ωB97M-V//r2SCAN+rVV10 gives the etch step (*Ge)(*Si)(*SiH)SiF + HF(g) → (*Ge)(*SiH)SiF2 + *SiH (HF breaking the Si-Si back bond; Ge in place of one of the site's Si neighbours) on Si(100)-(2×1), with one H on each dimer atom (1.18 nm² cell) (remark: not checked against measurements) an adsorption energy before reaction (negative if bound) of -0.37 eV and a reaction energy (from the separated reactants to the product) of -0.92 eV.